{"compound": "Be5Zr", "space_group": "P6/mmm", "method": "MS2", "density of states within about 0.2 eV of the Fermi level [states/eV per atom]": 0.271}
{"compound": "Sn3TeSe5", "space_group": "P3m1", "method": "r²SCAN", "density of states within about 0.2 eV of the Fermi level [states/eV per atom]": 0.120}